bare Ru(0001), C atom (in C6H6N; bonded to H and 2 C, and to Ru of the surface; C-C 1.43 to 1.44 Å, C-surface Ru 2.49 Å; one of 2 alike) of the adsorbed product of the step aniline → NHPh* + H* (aniline dissociates at a bond to H), coverage 0.99 per nm² by r2SCAN+rVV10 (remark: the product may have lower forms) → bond length C-H 1.09 Å, height above the adsorbate-free surface's top heavy atom 2.1 Å
hydroxylated α-cristobalite SiO2(101) (single silanols, 4.9 OH/nm²), C atom (in C2H7Si; bonded to 3 H and Si; one of 2 alike) of the adsorbed product of the step O-SiMe2(NMe2)* → O-SiHMe2* + MeN=CH2 (earlier: SiMe2(NMe2)2 binds at O-H and loses NMe2 as HNMe2), areal coverage of 0.61 per square nanometer by r2SCAN+rVV10 (remark: the product may have lower forms) → bond length C-H 1.09 Å, bond length C-Si 1.85 Å, height above the adsorbate-free surface's top heavy atom 2.3 Å
p(2×1)-O/Mo(110) (0.5 ML, threefold hollow), C atom (in C2H5O; bonded to 3 H and C) of reacted SiMe3(OEt) (split into C3H9Si (on O) and C2H5O (on Mo)), areal coverage of 0.89 per square nanometer by r2SCAN+rVV10 (remark: other products may be lower) → bond length C-H 1.09 Å, bond length C-C 1.51 Å, height above the adsorbate-free surface's top heavy atom 2.2 Å
bare (0001) surface of α-Al2O3, C atom (bonded to H and 2 C; one of 5 alike) of intact adsorbed MgCp2, areal coverage of 0.73 per square nanometer by r2SCAN+rVV10 (remark: partly dissociated, with a bond stretched by over 18%) → bond length C-H 1.08 Å, shortest bond length C-C 1.38 Å, longest bond length C-C 1.42 Å, height above the adsorbate-free surface's top heavy atom 3.0 Å